With HSE06 hybrid DFT, we obtain for CaSb2O4 in #12 a calculated least direct gap of 4.11 eV and a calculated band gap with spin-orbit coupling of 3.72 eV.
With HSE06 hybrid DFT, we obtain for Rb4Tl2PbHg8CdS16 in P1 a calculated least direct gap of 2.44 eV.
With HSE06 hybrid DFT, we obtain for Ga6Te5Se in Cmc21 a calculated least direct gap of 1.38 eV and a calculated band gap with spin-orbit coupling of 1.12 eV.
With HSE06 hybrid DFT, we obtain for Zn4GeSiO8 in F-43m a calculated least direct gap of 3.95 eV.
Calculations on ordered InSb0.25As0.25P0.5 in #7 with HSE06 hybrid DFT yield a calculated least direct gap of 0.86 eV and a calculated band gap with spin-orbit coupling of 0.75 eV.
With HSE06 hybrid DFT, we obtain for calcium selenide in #166 a calculated least direct gap of 3.70 eV and a calculated band gap with spin-orbit coupling of 2.97 eV. Experiment gives CaSe (NaCl type, Fm-3m) a smallest direct gap of 4.9 eV (single crystal, 2 K, direct gap at X point) and a band gap of 3.85 eV (single crystal, 2 K, indirect, X conduction band to Gamma valence band).
Calculations on LiCd5InS7 in #6 with HSEsol yield a calculated least direct gap of 2.03 eV, a calculated band gap with spin-orbit coupling of 2.02 eV, a density of 4.55 g/cm³ and an energy above competing phases of 51 meV/atom.
Calculations on Hf8O15F2 in #2 with HSE06 hybrid DFT yield a calculated least direct gap of 5.79 eV.
Calculations on LiCuCdGeS4 in Pna21 with HSE06 hybrid DFT yield a calculated least direct gap of 2.13 eV and a calculated band gap with spin-orbit coupling of 2.13 eV.
With HSE06 hybrid DFT, we obtain for Rb3Mg3CH3Br8 in #62 a calculated least direct gap of 4.72 eV and a calculated band gap with spin-orbit coupling of 4.71 eV.
Calculations on PbSbTeSeI in #150 with HSE06 hybrid DFT yield a calculated least direct gap of 1.00 eV.
Calculations on Se3O4 in #148 with HSE06 hybrid DFT yield a calculated least direct gap of 3.40 eV and a calculated band gap with spin-orbit coupling of 3.21 eV.